DFT results

crystal & case & functional & remark & result \\
\hline
gas-phase reaction Ru(chd)(CO)2 + SiF(OH)(OSiH3)2 → RuH(OSiF(OSiH3)2)(chd)(CO)2 & second reactant: a molecular model of a silanol beside a fluoride; surface modeled: silica; chd: 1,3-cyclohexadiene & ωB97M-V//ωB97X-D3(BJ) & not checked against measurements; the path may end in a higher isomer of the product & reaction enthalpy at 298 K -49.2 kJ/mol; Gibbs energy of reaction at 100 °C and 1 bar 34.3 kJ/mol; Gibbs energy of reaction at 200 °C and 1 bar 57.2 kJ/mol; Gibbs energy of reaction at 300 °C and 1 bar 79.9 kJ/mol; Gibbs energy of reaction at 400 °C and 1 bar 102.6 kJ/mol \\
the gas-phase reaction SbPhCl2 → SbCl2 + Ph & - & a collision-limit estimate on r²SCAN-D4//PBE0-D3(BJ) & not checked against measurements & log10 of an upper bound on the high-pressure rate constant in s⁻¹ (200 °C) -9.5; log10 of an upper bound on the high-pressure rate constant in s⁻¹ (300 °C) -4.5; log10 of an upper bound on the high-pressure rate constant in s⁻¹ (400 °C) -1.0 \\